Computed values

Task: estimate the PBEsol ΔSCF on r²SCAN+rVV10 geometries result for a Mg atom (in C5H5Mg; bonded to 5 C, and to 3 Co of the surface) of reacted MgCp2 (split into C5H5Mg (on Co) and C5H5 (on Co)) on bare Co(0001) (coverage 1.19 per nm²) (remark: its lab check passed, but had no case like this; its calibration, in a metal, may not carry over; other products may be lower).
Answer: binding energy of the Mg 2p3/2 photoemission line (zero at the Fermi level, calibrated using one measured line) 49.77 eV

Q: What does r²SCAN+rVV10 give for CF2/InP(110), clean surface (non-dissociative adsorption, θ = 0.68 nm⁻²) (remark: a bond of the surface opens)?
A: The surface distortion energy is 1.29 eV, the adsorbate deformation energy is 0.32 eV, the interaction energy between the deformed adsorbate and the deformed surface is -2.91 eV, the nonlocal vdW term of the adsorption energy is -0.16 eV, the change in zero-point vibrational energy on adsorption is 0.07 eV and the harmonic wavenumber of the highest-frequency adsorbate mode is 1018 1/cm.